Relaxed structures from a DFT study of Ir on Si's site in Si (Fd-3m)

They can include metastable forms and reference structures, such as a clean host or a free molecule. Learned potentials proposed many of the starting structures, and made any amorphous part.

A periodic cell (IrSi215, charge -1), relaxed in HSE06:
216
Lattice="16.3327 0 0 0 0 16.3327 0 -16.3327 0" pbc="T T T"
Si 6.055 -15.661 0.623
Si 3.393 -13.001 0.623
Si 0.659 -15.675 0.703
Si 11.563 -15.655 0.68
Si 8.833 -12.94 0.669
Si 14.299 -12.94 0.678
Si 0.686 -10.225 0.676
Si 6.115 -10.223 0.669
Si 11.568 -10.215 0.678
Si 3.4 -7.491 0.68
Si 8.839 -7.487 0.678
Si 14.287 -7.498 0.683
Si 0.669 -4.783 0.692
Si 6.115 -4.756 0.678
Si 11.556 -4.768 0.683
Si 3.379 -2.061 0.701
Si 14.272 -2.053 0.692
Si 8.83 -2.037 0.676
Si 4.759 -14.296 2.034
Si 10.199 -14.291 2.035
Si 2.051 -11.608 2.008
Si 7.481 -11.574 2.035
Si 12.934 -11.575 2.035
Si 4.763 -8.856 2.035
Si 15.655 -8.86 2.039
Si 10.207 -8.848 2.035
Si 2.038 -6.137 2.048
Si 7.48 -6.12 2.035
Si 12.925 -6.129 2.042
Si 10.194 -3.4 2.039
Si 15.645 -3.41 2.049
Si 7.447 -0.671 2.008
Si 12.918 -0.685 2.049
Si 15.642 -14.303 2.052
Si 4.751 -3.411 2.051
Si 2.02 -0.701 2.06
Si 3.396 -15.659 3.398
Si 8.826 -15.655 3.384
Si 14.284 -15.659 3.41
Si 0.683 -12.94 3.396
Si 6.119 -12.936 3.396
Si 11.57 -12.935 3.396
Si 3.4 -10.229 3.384
Si 8.845 -10.21 3.394
Si 14.292 -10.216 3.402
Si 0.678 -7.498 3.407
Si 6.12 -7.485 3.396
Si 11.566 -7.489 3.403
Si 3.396 -4.77 3.409
Si 8.839 -4.763 3.402
Si 14.285 -4.77 3.409
Si 0.669 -2.053 3.423
Si 6.115 -2.039 3.395
Si 11.557 -2.044 3.407
Si 2.042 -14.296 4.764
Si 7.482 -14.292 4.759
Si 12.932 -14.293 4.762
Si 4.763 -11.572 4.759
Si 10.211 -11.568 4.754
Si 15.659 -11.575 4.76
Si 2.045 -8.86 4.758
Si 7.487 -8.843 4.754
Si 12.932 -8.849 4.762
Si 4.762 -6.123 4.761
Si 10.206 -6.123 4.762
Si 15.652 -6.129 4.769
Si 2.038 -3.41 4.776
Si 7.48 -3.396 4.759
Si 12.925 -3.402 4.769
Si 4.758 -0.68 4.764
Si 10.195 -0.677 4.758
Si 15.645 -0.685 4.776
Si 0.681 -15.655 6.131
Si 6.123 -15.652 6.124
Si 11.578 -15.655 6.116
Si 3.403 -12.932 6.124
Si 8.852 -12.929 6.114
Si 14.298 -12.935 6.124
Si 0.683 -10.215 6.126
Si 6.126 -10.203 6.114
Si 11.571 -10.209 6.123
Si 3.4 -7.477 6.116
Si 8.845 -7.484 6.123
Si 14.291 -7.489 6.128
Si 0.678 -4.768 6.138
Si 6.12 -4.757 6.124
Si 11.566 -4.764 6.128
Si 3.4 -2.041 6.131
Si 8.84 -2.039 6.126
Si 14.287 -2.044 6.138
Si 4.766 -14.289 7.488
Si 10.229 -14.286 7.466
Si 15.658 -14.291 7.494
Si 2.045 -11.571 7.49
Si 7.492 -11.563 7.472
Si 12.94 -11.568 7.483
Si 4.768 -8.827 7.466
Si 10.211 -8.844 7.483
Si 15.659 -8.848 7.487
Si 2.045 -6.12 7.5
Si 7.487 -6.115 7.483
Si 12.932 -6.123 7.488
Si 4.764 -3.397 7.494
Si 10.207 -3.396 7.487
Si 15.655 -3.4 7.5
Si 2.045 -0.678 7.496
Si 7.483 -0.677 7.49
Si 12.935 -0.677 7.5
Si 8.877 -15.646 8.817
Si 6.135 -12.92 8.834
Si 11.58 -12.929 8.842
Si 3.409 -10.179 8.818
Si 8.85 -10.204 8.844
Si 14.3 -10.21 8.849
Si 6.125 -7.474 8.842
Si 11.571 -7.484 8.849
Si 8.845 -4.755 8.849
Si 14.311 -15.655 8.868
Si 3.407 -15.648 8.857
Si 0.692 -12.939 8.861
Si 0.684 -7.487 8.855
Si 14.292 -4.763 8.855
Si 3.4 -4.744 8.868
Si 0.686 -2.037 8.864
Si 6.116 -2.03 8.86
Si 11.568 -2.039 8.854
Si 2.058 -14.29 10.233
Si 7.531 -14.281 10.163
Si 12.935 -14.292 10.212
Si 10.222 -11.563 10.202
Si 15.659 -11.574 10.213
Si 4.774 -11.525 10.164
Si 2.045 -8.852 10.211
Si 7.492 -8.833 10.202
Si 12.94 -8.843 10.207
Si 4.763 -6.12 10.212
Si 10.211 -6.115 10.207
Si 15.659 -6.12 10.214
Si 2.051 -3.368 10.247
Si 7.481 -3.396 10.213
Si 12.934 -3.396 10.214
Si 4.765 -0.664 10.232
Si 10.204 -0.677 10.211
Si 15.686 -0.671 10.247
Si 6.177 -15.619 11.516
Si 3.436 -12.88 11.518
Si 0.739 -15.661 11.639
Si 11.57 -15.652 11.571
Si 8.859 -12.92 11.559
Si 14.298 -12.936 11.575
Si 0.693 -10.223 11.579
Si 6.135 -10.196 11.559
Si 11.58 -10.203 11.569
Si 3.403 -7.485 11.572
Si 8.852 -7.475 11.569
Si 14.298 -7.485 11.574
Si 0.683 -4.756 11.579
Si 6.119 -4.756 11.575
Si 11.57 -4.757 11.574
Si 3.394 -1.983 11.639
Si 8.833 -2.03 11.579
Si 14.299 -2.039 11.579
Si 4.888 -14.17 12.8
Si 10.206 -14.289 12.928
Si 15.661 -14.296 12.936
Si 2.058 -11.596 12.93
Si 12.935 -11.573 12.931
Si 7.528 -11.527 12.92
Si 15.659 -8.856 12.93
Si 4.766 -8.849 12.928
Si 10.228 -8.827 12.926
Si 2.042 -6.124 12.935
Si 7.482 -6.12 12.931
Si 12.932 -6.123 12.932
Si 4.759 -3.394 12.936
Si 10.2 -3.397 12.93
Si 15.644 -3.411 12.942
Si 7.46 -0.664 12.93
Si 12.93 -0.68 12.935
Si 2.095 -0.626 13.132
Ir 3.538 -15.514 14.159
Si 14.297 -15.659 14.298
Si 8.836 -15.648 14.287
Si 0.739 -13.002 14.302
Si 6.172 -12.883 14.256
Si 11.57 -12.932 14.291
Si 3.407 -10.219 14.287
Si 8.875 -10.18 14.285
Si 14.311 -10.229 14.294
Si 0.681 -7.492 14.294
Si 6.122 -7.485 14.291
Si 11.577 -7.478 14.294
Si 3.396 -4.758 14.298
Si 14.285 -4.77 14.298
Si 8.826 -4.744 14.294
Si 0.663 -2.058 14.313
Si 6.054 -1.982 14.301
Si 11.563 -2.041 14.294
Si 2.091 -14.496 15.605
Si 7.46 -14.291 15.636
Si 4.764 -11.596 15.635
Si 10.203 -11.572 15.648
Si 15.686 -11.608 15.643
Si 2.045 -8.858 15.649
Si 7.483 -8.852 15.648
Si 12.935 -8.86 15.649
Si 10.194 -6.119 15.649
Si 7.446 -3.368 15.643
Si 10.197 -0.678 15.649
Si 4.56 -0.629 15.603
Si 12.93 -14.296 15.652
Si 4.758 -6.124 15.652
Si 15.645 -6.137 15.656
Si 2.021 -3.419 15.672
Si 12.918 -3.41 15.656
Si 15.635 -0.701 15.673

A periodic cell (IrSi215, charge +1), relaxed in HSE06:
216
Lattice="16.3327 0 0 0 0 16.3327 0 -16.3327 0" pbc="T T T"
Si 0.681 -15.652 0.683
Si 6.122 -15.652 0.678
Si 11.569 -15.652 0.682
Si 3.403 -12.93 0.68
Si 8.846 -12.93 0.681
Si 14.291 -12.929 0.681
Si 0.681 -10.21 0.678
Si 6.125 -10.208 0.68
Si 11.569 -10.207 0.681
Si 3.403 -7.486 0.681
Si 8.847 -7.486 0.681
Si 14.291 -7.483 0.678
Si 0.681 -4.764 0.682
Si 6.125 -4.764 0.681
Si 11.569 -4.764 0.68
Si 3.403 -2.041 0.681
Si 8.85 -2.042 0.678
Si 14.291 -2.042 0.683
Si 4.764 -14.291 2.041
Si 10.208 -14.291 2.042
Si 15.652 -14.29 2.042
Si 2.042 -11.569 2.041
Si 7.486 -11.569 2.041
Si 12.93 -11.569 2.042
Si 4.764 -8.847 2.041
Si 10.208 -8.847 2.042
Si 15.652 -8.847 2.041
Si 2.042 -6.125 2.042
Si 7.486 -6.125 2.041
Si 12.93 -6.125 2.041
Si 4.764 -3.402 2.042
Si 10.208 -3.402 2.041
Si 15.652 -3.404 2.041
Si 2.043 -0.68 2.042
Si 7.486 -0.68 2.041
Si 12.929 -0.68 2.041
Si 3.403 -15.652 3.402
Si 8.849 -15.652 3.405
Si 14.291 -15.652 3.4
Si 0.681 -12.93 3.402
Si 6.125 -12.93 3.402
Si 11.569 -12.93 3.403
Si 3.403 -10.207 3.402
Si 8.847 -10.208 3.402
Si 14.291 -10.21 3.405
Si 0.681 -7.483 3.405
Si 6.125 -7.486 3.402
Si 11.569 -7.486 3.402
Si 3.403 -4.764 3.403
Si 8.846 -4.764 3.402
Si 14.291 -4.764 3.401
Si 0.681 -2.042 3.4
Si 6.122 -2.042 3.405
Si 11.569 -2.041 3.401
Si 2.045 -14.287 4.759
Si 7.487 -14.291 4.763
Si 12.932 -14.293 4.763
Si 4.765 -11.568 4.763
Si 10.208 -11.569 4.764
Si 15.656 -11.573 4.768
Si 2.042 -8.846 4.763
Si 7.486 -8.847 4.763
Si 12.93 -8.847 4.763
Si 4.764 -6.125 4.764
Si 10.207 -6.125 4.763
Si 15.649 -6.12 4.768
Si 2.04 -3.4 4.763
Si 7.485 -3.402 4.763
Si 12.926 -3.406 4.759
Si 4.759 -0.677 4.768
Si 10.212 -0.684 4.768
Si 15.652 -0.68 4.758
Si 0.681 -15.651 6.114
Si 6.126 -15.652 6.124
Si 11.574 -15.646 6.13
Si 3.403 -12.929 6.124
Si 8.848 -12.93 6.124
Si 14.286 -12.935 6.13
Si 0.681 -10.207 6.124
Si 6.125 -10.207 6.124
Si 11.569 -10.208 6.124
Si 3.403 -7.485 6.124
Si 8.846 -7.486 6.125
Si 14.291 -7.487 6.124
Si 0.686 -4.759 6.13
Si 6.124 -4.764 6.124
Si 11.568 -4.764 6.124
Si 3.398 -2.047 6.13
Si 8.846 -2.041 6.124
Si 14.29 -2.042 6.114
Si 4.768 -14.287 7.482
Si 10.208 -14.293 7.488
Si 15.674 -14.295 7.49
Si 2.045 -11.565 7.482
Si 7.487 -11.569 7.486
Si 12.932 -11.569 7.488
Si 4.764 -8.846 7.486
Si 10.208 -8.848 7.486
Si 15.652 -8.847 7.485
Si 2.04 -6.125 7.488
Si 7.485 -6.125 7.486
Si 12.926 -6.129 7.482
Si 4.764 -3.4 7.488
Si 10.204 -3.406 7.482
Si 15.631 -3.399 7.49
Si 2.038 -0.659 7.49
Si 7.486 -0.68 7.485
Si 12.934 -0.702 7.49
Si 3.413 -15.651 8.846
Si 8.844 -15.652 8.847
Si 0.681 -12.92 8.846
Si 6.126 -12.93 8.847
Si 11.574 -12.935 8.841
Si 3.403 -10.207 8.847
Si 8.849 -10.21 8.846
Si 14.291 -10.205 8.847
Si 0.681 -7.488 8.847
Si 6.122 -7.483 8.846
Si 11.569 -7.487 8.847
Si 3.398 -4.759 8.841
Si 8.846 -4.764 8.847
Si 14.29 -4.774 8.846
Si 6.127 -2.042 8.847
Si 11.559 -2.042 8.846
Si 14.308 -15.669 8.864
Si 0.664 -2.025 8.864
Si 2.038 -14.295 10.187
Si 7.486 -14.29 10.208
Si 12.934 -14.295 10.229
Si 4.759 -11.573 10.204
Si 10.212 -11.573 10.211
Si 15.652 -11.564 10.208
Si 2.043 -8.847 10.208
Si 7.486 -8.847 10.208
Si 12.929 -8.847 10.208
Si 4.759 -6.12 10.211
Si 10.213 -6.12 10.204
Si 15.652 -6.13 10.208
Si 2.038 -3.399 10.229
Si 7.486 -3.404 10.208
Si 12.934 -3.398 10.187
Si 4.769 -0.68 10.208
Si 10.203 -0.68 10.208
Ir 15.652 -0.68 10.208
Si 0.664 -15.669 11.552
Si 6.127 -15.652 11.569
Si 11.559 -15.651 11.57
Si 3.398 -12.935 11.575
Si 8.846 -12.93 11.569
Si 14.291 -12.92 11.57
Si 0.681 -10.205 11.569
Si 6.122 -10.21 11.569
Si 11.569 -10.207 11.569
Si 3.403 -7.487 11.569
Si 8.85 -7.483 11.569
Si 14.291 -7.488 11.569
Si 0.681 -4.774 11.57
Si 6.126 -4.764 11.569
Si 11.574 -4.758 11.574
Si 3.413 -2.042 11.57
Si 8.845 -2.042 11.569
Si 14.309 -2.024 11.551
Si 4.764 -14.293 12.928
Si 10.204 -14.287 12.934
Si 15.631 -14.295 12.926
Si 2.04 -11.569 12.928
Si 7.485 -11.568 12.93
Si 12.926 -11.565 12.934
Si 4.764 -8.847 12.93
Si 10.208 -8.846 12.93
Si 15.652 -8.847 12.931
Si 2.045 -6.129 12.934
Si 7.487 -6.125 12.93
Si 12.932 -6.125 12.928
Si 4.768 -3.406 12.934
Si 10.208 -3.401 12.928
Si 15.673 -3.398 12.926
Si 2.038 -0.702 12.926
Si 7.486 -0.68 12.931
Si 12.934 -0.659 12.926
Si 8.846 -15.652 14.292
Si 14.29 -15.651 14.301
Si 3.398 -15.646 14.286
Si 0.686 -12.935 14.286
Si 6.124 -12.93 14.291
Si 11.568 -12.929 14.292
Si 3.403 -10.208 14.291
Si 8.846 -10.207 14.291
Si 14.291 -10.207 14.291
Si 0.681 -7.487 14.292
Si 6.125 -7.486 14.291
Si 11.569 -7.485 14.291
Si 3.403 -4.764 14.292
Si 8.848 -4.764 14.291
Si 14.286 -4.758 14.286
Si 0.681 -2.042 14.301
Si 6.126 -2.041 14.291
Si 11.574 -2.047 14.286
Si 15.649 -11.573 15.648
Si 15.656 -6.12 15.648
Si 4.759 -0.684 15.648
Si 10.213 -0.677 15.648
Si 2.04 -14.293 15.653
Si 7.485 -14.291 15.653
Si 12.926 -14.287 15.656
Si 4.764 -11.569 15.652
Si 10.207 -11.568 15.653
Si 2.042 -8.848 15.653
Si 7.486 -8.847 15.652
Si 12.93 -8.846 15.653
Si 4.765 -6.125 15.653
Si 10.208 -6.125 15.652
Si 2.045 -3.406 15.657
Si 7.487 -3.402 15.652
Si 12.932 -3.401 15.652
Si 15.652 -0.68 15.657

A periodic cell (IrSi215, charge +1), relaxed in HSE06:
216
Lattice="16.3327 0 0 0 0 16.3327 0 -16.3327 0" pbc="T T T"
Si 0.685 -15.674 0.676
Si 11.569 -15.652 0.681
Si 6.121 -15.631 0.676
Si 3.424 -12.934 0.676
Si 8.851 -12.926 0.684
Si 14.291 -12.932 0.678
Si 0.683 -10.208 0.678
Si 6.129 -10.204 0.684
Si 11.57 -10.207 0.68
Si 3.403 -7.486 0.681
Si 8.848 -7.485 0.68
Si 14.291 -7.486 0.68
Si 0.677 -4.768 0.684
Si 6.123 -4.764 0.678
Si 11.569 -4.764 0.68
Si 3.381 -2.037 0.676
Si 8.847 -2.039 0.678
Si 14.287 -2.045 0.684
Si 10.209 -14.291 2.042
Si 15.658 -14.285 2.036
Si 2.036 -11.574 2.036
Si 7.487 -11.568 2.042
Si 12.931 -11.569 2.041
Si 4.764 -8.846 2.041
Si 10.209 -8.846 2.041
Si 15.652 -8.847 2.041
Si 2.042 -6.126 2.042
Si 7.486 -6.124 2.041
Si 12.93 -6.125 2.041
Si 4.77 -3.397 2.036
Si 10.208 -3.403 2.041
Si 15.652 -3.403 2.042
Si 7.481 -0.686 2.036
Si 12.929 -0.68 2.042
Si 4.765 -14.29 2.051
Si 2.041 -0.681 2.052
Si 3.403 -15.652 3.407
Si 14.296 -15.655 3.398
Si 8.843 -15.649 3.398
Si 0.683 -12.932 3.402
Si 6.129 -12.926 3.406
Si 11.57 -12.93 3.403
Si 3.406 -10.212 3.398
Si 8.848 -10.207 3.403
Si 14.292 -10.208 3.402
Si 0.681 -7.486 3.403
Si 6.125 -7.485 3.402
Si 11.569 -7.486 3.402
Si 3.4 -4.759 3.398
Si 8.847 -4.763 3.402
Si 14.291 -4.764 3.403
Si 0.677 -2.045 3.407
Si 6.123 -2.039 3.402
Si 11.569 -2.041 3.403
Si 2.042 -14.291 4.766
Si 7.487 -14.291 4.764
Si 12.933 -14.291 4.761
Si 4.764 -11.568 4.764
Si 10.209 -11.569 4.764
Si 15.652 -11.569 4.763
Si 2.041 -8.849 4.761
Si 7.486 -8.846 4.764
Si 12.93 -8.847 4.763
Si 4.764 -6.122 4.761
Si 10.208 -6.125 4.763
Si 15.652 -6.125 4.764
Si 2.042 -3.403 4.764
Si 7.486 -3.403 4.763
Si 12.93 -3.403 4.764
Si 4.764 -0.681 4.766
Si 10.206 -0.681 4.761
Si 15.652 -0.68 4.764
Si 0.68 -15.652 6.124
Si 6.126 -15.652 6.124
Si 11.569 -15.652 6.124
Si 3.403 -12.929 6.124
Si 8.848 -12.93 6.125
Si 14.291 -12.93 6.123
Si 0.681 -10.207 6.124
Si 6.125 -10.207 6.125
Si 11.569 -10.208 6.124
Si 3.403 -7.486 6.124
Si 8.847 -7.486 6.124
Si 14.291 -7.486 6.124
Si 0.681 -4.764 6.125
Si 6.125 -4.764 6.123
Si 11.569 -4.764 6.124
Si 3.403 -2.042 6.124
Si 8.848 -2.041 6.124
Si 14.291 -2.041 6.125
Si 4.764 -14.291 7.483
Si 10.206 -14.29 7.488
Si 15.652 -14.291 7.484
Si 2.042 -11.568 7.484
Si 7.486 -11.569 7.486
Si 12.93 -11.569 7.485
Si 4.765 -8.849 7.488
Si 10.208 -8.847 7.485
Si 15.652 -8.846 7.485
Si 2.041 -6.122 7.488
Si 7.486 -6.125 7.485
Si 12.93 -6.125 7.485
Si 4.764 -3.403 7.484
Si 10.209 -3.403 7.485
Si 15.652 -3.403 7.486
Si 2.042 -0.681 7.483
Si 7.487 -0.68 7.484
Si 12.933 -0.681 7.488
Si 3.403 -15.652 8.841
Si 0.677 -12.926 8.842
Si 6.123 -12.932 8.846
Si 11.569 -12.93 8.846
Si 8.847 -10.208 8.846
Si 14.291 -10.207 8.846
Si 0.681 -7.485 8.846
Si 6.125 -7.486 8.846
Si 11.569 -7.486 8.846
Si 8.848 -4.764 8.846
Si 14.292 -4.763 8.846
Si 0.683 -2.039 8.846
Si 6.129 -2.045 8.842
Si 11.57 -2.041 8.846
Si 8.843 -15.656 8.851
Si 14.296 -15.649 8.851
Si 3.399 -10.212 8.851
Si 3.406 -4.759 8.851
Si 2.041 -14.29 10.197
Si 7.481 -14.285 10.212
Si 12.929 -14.291 10.207
Si 4.77 -11.574 10.212
Si 10.208 -11.569 10.207
Si 15.652 -11.568 10.207
Si 2.042 -8.846 10.207
Si 7.486 -8.847 10.207
Si 12.93 -8.846 10.207
Si 4.764 -6.126 10.207
Si 10.209 -6.125 10.207
Si 15.652 -6.124 10.207
Si 2.036 -3.397 10.212
Si 7.487 -3.403 10.207
Si 12.931 -3.403 10.207
Si 4.765 -0.681 10.197
Si 10.209 -0.68 10.207
Si 15.657 -0.686 10.212
Si 6.121 -15.673 11.572
Si 11.569 -15.652 11.567
Si 0.685 -15.631 11.572
Si 3.382 -12.934 11.572
Si 8.848 -12.932 11.57
Si 14.287 -12.926 11.565
Si 0.677 -10.204 11.565
Si 6.123 -10.207 11.57
Si 11.569 -10.207 11.569
Si 3.403 -7.486 11.567
Si 8.848 -7.486 11.569
Si 14.291 -7.485 11.569
Si 0.683 -4.764 11.57
Si 6.129 -4.768 11.565
Si 11.57 -4.764 11.569
Si 3.424 -2.037 11.573
Si 8.851 -2.045 11.565
Si 14.291 -2.039 11.57
Si 4.747 -14.308 12.946
Si 10.211 -14.291 12.929
Si 15.642 -14.29 12.929
Si 2.041 -11.559 12.929
Si 7.481 -11.574 12.924
Si 12.929 -11.568 12.93
Si 4.764 -8.844 12.929
Si 10.206 -8.849 12.929
Si 15.652 -8.846 12.93
Si 2.042 -6.127 12.929
Si 7.487 -6.126 12.93
Si 12.933 -6.122 12.929
Si 4.765 -3.413 12.929
Si 10.209 -3.403 12.93
Si 15.658 -3.397 12.924
Si 2.059 -0.663 12.946
Si 7.496 -0.681 12.929
Si 12.928 -0.681 12.929
Ir 3.403 -15.652 14.29
Si 8.853 -15.652 14.291
Si 14.286 -15.652 14.29
Si 0.685 -12.934 14.269
Si 6.121 -12.934 14.312
Si 11.569 -12.929 14.291
Si 3.403 -10.202 14.291
Si 8.843 -10.212 14.294
Si 14.296 -10.212 14.287
Si 0.68 -7.486 14.291
Si 6.126 -7.486 14.291
Si 11.569 -7.486 14.291
Si 3.403 -4.769 14.29
Si 8.843 -4.759 14.287
Si 14.296 -4.759 14.294
Si 0.685 -2.037 14.312
Si 6.121 -2.037 14.269
Si 11.569 -2.042 14.291
Si 2.059 -14.308 15.635
Si 4.747 -0.663 15.635
Si 7.496 -14.29 15.652
Si 12.928 -14.291 15.652
Si 4.765 -11.559 15.652
Si 10.209 -11.568 15.652
Si 15.658 -11.574 15.657
Si 2.042 -8.844 15.652
Si 7.487 -8.846 15.652
Si 12.933 -8.849 15.652
Si 4.764 -6.127 15.652
Si 10.206 -6.122 15.652
Si 15.652 -6.126 15.652
Si 2.041 -3.413 15.652
Si 7.481 -3.397 15.657
Si 12.929 -3.403 15.652
Si 10.211 -0.681 15.652
Si 15.642 -0.681 15.652
